Task: estimate the DFT-PBEsol result for monoclinic Sr₄CdInSnSi in No. 8.
Answer: formation energy per atom -0.46 eV/atom

Task: estimate the r2SCAN+rVV10 result for a neutral Sc-on-Hf antisite defect in rhombohedral MgSc₂Hf in No. 166 (supercell size: 36 atoms).
Answer: density of states within about 0.4 eV of the Fermi energy 1.119 states/eV per atom

Task: estimate the DFT-PBEsol result for neutral O at an interstitial site in tetragonal ZrRu₂Sn in No. 123 (pure-element reservoirs, 32-atom supercell).
Answer: formation energy -0.75 eV

Q: What does DFT-r2SCAN give for the (100) surface of TiAg4 in I4/m (12.8 Å film)?
A: The E_vac − EF is 4.33 eV.

Q: What does DFT-r2SCAN give for trigonal Pd₂SnSe₃(0001) surface in No. 164 (film thickness 15.0 Å)?
A: The γ_surf is 0.28 J m⁻².

Task: estimate the DFT-PBEsol result for Zr4HfTaMo2C8 in C2/m.
Answer: calculated electronic band gap 0.00 eV

Q: What does DFT-r2SCAN give for a Cl atom occupying an O lattice site in hexagonal La₅Si₃O in No. 193 (site fraction 1/4)?
A: The lattice parameter a is 8.965 Å, the lattice parameter c is 6.851 Å, the mean dopant-site bond length (CN = 6) is 2.943 Å and the relative change in volume per atom is 2.306 %.

Task: estimate the DFT-r2SCAN result for cubic Ti₂MoCu(110) surface in No. 225 (film thickness 4.3 Å).
Answer: density of states within about 0.2 eV of the Fermi energy 1.261 states/eV per atom